{"formula": "LaScO3", "sg": "P63/mmc", "xc": "DFT (r2SCAN)", "closest Sc–O contact distance [angstrom]": 2.02, "closest La–O contact distance [angstrom]": 2.41}
{"formula": "HfTiPd2Cu2In2", "sg": "P-4m2", "xc": "DFT (r2SCAN)", "closest Cu–In contact distance [angstrom]": 2.73, "closest Ti–Cu contact distance [angstrom]": 2.73, "closest Pd–In contact distance [angstrom]": 2.74, "closest Ti–Pd contact distance [angstrom]": 2.74, "closest Hf–Pd contact distance [angstrom]": 2.79}
{"formula": "Zr5PtZn4", "sg": "P4/mmm", "xc": "DFT (r2SCAN)", "closest Zr–Pt contact distance [angstrom]": 2.87, "closest Zr–Zn contact distance [angstrom]": 2.87}
{"formula": "ZrTi2CuN", "sg": "P4/mmm", "xc": "DFT (r2SCAN)", "closest Ti–N contact distance [angstrom]": 2.03, "closest Zr–N contact distance [angstrom]": 2.22, "closest Zr–Cu contact distance [angstrom]": 2.88}
{"formula": "MgZnTe2", "sg": "Pnma", "xc": "r²SCAN+rVV10", "closest Zn–Te contact distance [angstrom]": 2.60, "closest Mg–Te contact distance [angstrom]": 2.76}
{"formula": "MgRu4Sn6", "sg": "I-42m", "xc": "DFT (r2SCAN)", "closest Ru–Sn contact distance [angstrom]": 2.56, "closest Mg–Ru contact distance [angstrom]": 3.25}
{"formula": "NdIr2Si2", "sg": "I4/mmm", "xc": "DFT (r2SCAN)", "closest Ir–Si contact distance [angstrom]": 2.41, "closest Nd–Si contact distance [angstrom]": 3.17}
{"formula": "Y4Pt3Au", "sg": "Pmm2", "xc": "DFT (r2SCAN)", "closest Y–Pt contact distance [angstrom]": 2.85, "closest Pt–Au contact distance [angstrom]": 2.91}